Simulation summary

* rutile GeO₂ (P4₂/mnm, No. 136), vacancy–F defect pair (VGe–FO), charge -2, spin 1/2, about Cs symmetry, nucleus: O with 2 Ge at 1.91 Å, with the most spin: HSE06 ¹⁷O A-tensor eigenvalue of smallest magnitude 80.2 MHz, oxygen-17 hyperfine interaction tensor eigenvalue with the middle absolute value 84.0 MHz, oxygen-17 hyperfine interaction tensor eigenvalue farthest from zero -317 MHz, core-polarisation term of the isotropic ¹⁷O HFCC 113 MHz
* Si-H bond cleavage in Si(GeH₃)F₂-H (a cluster model of SiGe) by F⁻ in aqueous solution, 3 further explicit waters, etchant at 1 mol/L, associative path: DLPNO-CCSD(T)/CBS//B3LYP-D4 plus ωB97M-V/SMD solvation (remark: this method missed its lab check; no saddle was found, so a constrained structure stands in for it; in ωB97M-V/SMD it lies below a neighboring minimum, so is no barrier from that side) Gibbs energy of activation Δ‡G for TS1 measured from the isolated reactants (formation of the Si-F bond, 25 °C) 35.9 kJ/mol